Calculated properties

| crystal | space group | theory | result |
|---|---|---|---|
| Na3Cu2AuC6 | C2/m | PET-MAD-S 1.6 (machine-learned potential) | Hill shear modulus 23.03 GPa; modulus of elasticity (Hill average) 59.58 GPa; maximum zone-centre vibrational frequency of the computational cell 1973 1/cm; Poisson's ratio (Voigt–Reuss–Hill average) 0.294; polycrystalline longitudinal sound velocity 4.602 km s⁻¹; aggregate shear-wave velocity V_S 2.487 km s⁻¹ |
| MgCu2In | Fm-3m | PET-OMAD-S (machine-learned potential) | Hill shear modulus 31.28 GPa; modulus of elasticity (Hill average) 83.92 GPa; elastic stiffness c11 100.8 GPa; elastic stiffness c12 81.88 GPa; elastic stiffness c44 65.55 GPa; Poisson's ratio (Voigt–Reuss–Hill average) 0.341 |
| In3Ga4P4As3 | R3m | PET-MAD-S 1.6 (machine-learned potential) | Hill shear modulus 35.62 GPa; modulus of elasticity (Hill average) 90.56 GPa; elastic stiffness c11 116.0 GPa; elastic stiffness c12 41.15 GPa; elastic stiffness c13 34.71 GPa; elastic stiffness c33 141.4 GPa |
| SrGa2S4 | I422 | PET-OMat-S (machine-learned potential) | Hill shear modulus 20.63 GPa; modulus of elasticity (Hill average) 51.75 GPa; elastic stiffness c11 53.21 GPa; elastic stiffness c12 23.74 GPa; elastic stiffness c13 16.29 GPa; elastic stiffness c33 106.3 GPa |
| Nb2WMo2 | I4/mmm | PET-OMat-S (machine-learned potential) | Hill shear modulus 76.26 GPa; modulus of elasticity (Hill average) 205.6 GPa; elastic stiffness c11 370.9 GPa; elastic stiffness c12 155.9 GPa; elastic stiffness c13 154.2 GPa; elastic stiffness c33 360.2 GPa |
| Ca3Cu2O5 | Immm | MACE-MPA-0 (machine-learned potential) | Hill shear modulus 64.55 GPa; modulus of elasticity (Hill average) 163.7 GPa; Poisson's ratio (Voigt–Reuss–Hill average) 0.268; polycrystalline longitudinal sound velocity 6.864 km s⁻¹; aggregate shear-wave velocity V_S 3.864 km s⁻¹; θ_D from elastic constants 550.4 K |
| RbSbCl3F | P1 | DFT (PBEsol) | Hill shear modulus 3.49 GPa; modulus of elasticity (Hill average) 9.47 GPa; Poisson's ratio (Voigt–Reuss–Hill average) 0.357; polycrystalline longitudinal sound velocity 2.279 km s⁻¹; aggregate shear-wave velocity V_S 1.075 km s⁻¹ |
| CsSrH2F | P4/mmm | SOGGA | Hill shear modulus 17.66 GPa; modulus of elasticity (Hill average) 43.44 GPa; elastic stiffness c11 49.52 GPa; elastic stiffness c12 5.57 GPa; elastic stiffness c13 11.88 GPa |